- AlB2N2P [#156]: DFT-HSE06 theoretical band gap 1.16 eV
- CsKMgPb [#40]: r2SCAN-L theoretical band gap 0.15 eV
- CH7N7O4 [#7], (001) plane strained biaxially by +1.5%, remaining dimensions unchanged: HSE06+D3 theoretical band gap 3.98 eV
- Pr2Zr2O5S2 [#139], biaxially strained by -1.5% in the (001) plane: DFT-HSE06 theoretical band gap 2.82 eV
- KLiMg3O4 [#8]: DFT-HSE06 theoretical band gap 5.04 eV
- HgPb3Se2Te2 [#65], biaxially strained by -2.4% in the (010) plane: DFT-r2SCAN theoretical band gap 0.00 eV
- AlGaPbBr6 [R3], +0.5% uniaxial strain along [11-20]: HSE06+D3(BJ) theoretical band gap 3.60 eV
- Cu6GaSb [#25], 15 GPa: DFT (LDA) theoretical band gap 0.00 eV